Computed values

When an O atom (neighbours Ga at 1.90 Å (which has 5 O), In at 2.09 Å (6 O), In at 2.10 Å (5 O); 2.55 Å from the defect) at an O vacancy (charge +2; the missing O was bonded to 2 In and 1 Zn; nearest metals Zn at 2.1 Å, In at 2.2 Å, In at 2.4 Å, Ga at 3.1 Å and Ga at 3.4 Å) in InGaZnO$_4$ (amorphous) is calculated with r²SCAN (remark: not checked against measurements; a learned potential made the glass; without the cell's charged background, about 0.2 eV higher per unit of positive charge; with the core hole its sign may differ), the initial-state ΔBE(O 1s) vs. the O mean in the defect-free film is -0.04 eV and the O 1s binding energy shift in the initial-state approximation, relative to the same atom without the defect is 0.75 eV. When the band of the O-H stretch of hydrogen-bonded OH bonded to Si (the higher in wavenumber of 2 such; 7 modes per cell) on α-quartz SiO2(0001) with 9.7 geminal silanols per nm² (computational cell 1.4 nm² in area) is calculated with rev-vdW-DF2 (remark: such values missed their lab check in r2SCAN+rVV10), the intensity-weighted band centre (harmonic) is 3402 cm-1.